DFT results

compound  symmetry  method  remark  result
tetragonal CdFr₂H₄  I4/mmm  PBEsol  -  direction-averaged optical dielectric constant 5.274; orientationally averaged refractive index in the long-wavelength limit 2.296; n_e − n_o -0.239
orthorhombic FeSeS  Pmn2₁  PBEsol  doubtful  direction-averaged optical dielectric constant 23.05; orientationally averaged refractive index in the long-wavelength limit 4.801